Simulation summary

α-Al2O3, hydrogen on the oxygen site (H_O), defect charge -2, 1 unpaired spin, H shifted off its lattice site, akin to an interstitial-vacancy complex | GGA-PBEsol | distance from H to O (the 2nd nearest O among the neighbors of H and of its starting site) 2.20 Å | stretching force constant between H and O (the 2nd nearest O among the neighbors of H and of its starting site) 2.9 eV/Å² | distance from H to O (the 3rd nearest O among the neighbors of H and of its starting site) 2.30 Å | stretching force constant between H and O (the 3rd nearest O among the neighbors of H and of its starting site) 1.9 eV/Å² | distance from H to Al (the 3rd nearest Al among the neighbors of H and of its starting site) 2.47 Å | stretching force constant between H and Al (the 3rd nearest Al among the neighbors of H and of its starting site) 0.1 eV/Å²